Within transition-state theory on r2SCAN+rVV10 (no better than guessing on published processes), the initial uptake of (benzene)(1,3-cyclohexadiene)ruthenium after the inhibitor bis(dimethylamino)dimethylsilane (100 Pa; a layer with a one-molecule gap in each cell wherever it stays, which leaves SiOCH with none) on bare Ru(0001) versus methylated amorphous SiO2 (SiOCH model) with 2.8 Si-CH3 per nm² and 1.4 OH per nm² (10 Pa precursor partial pressure) (remark: this method missed its lab check on sticking probabilities; first steps on ideal surfaces, not a film's selectivity; one patch of a glass that a learned potential made; the limits are for a further step that takes 1 s or no time; the slab may have a lower form; this approach missed its lab check on selectivity; uptake on Ru(0001) may be too high; uptake on SiOCH may be too low) is found to have a lower limit of log10 of the uptake-rate ratio Ru(0001)/SiOCH at 150 °C of 9.9, a lower limit of log10 of the uptake-rate ratio Ru(0001)/SiOCH at 250 °C of 9.2, a lower limit of log10 of the uptake-rate ratio Ru(0001)/SiOCH at 350 °C of 8.8, an upper bound on log10 of the uptake-rate ratio, Ru(0001) to SiOCH, at 150 °C of 12.4, an upper bound on log10 of the uptake-rate ratio, Ru(0001) to SiOCH, at 250 °C of 13.8 and an upper bound on log10 of the uptake-rate ratio, Ru(0001) to SiOCH, at 350 °C of 14.7.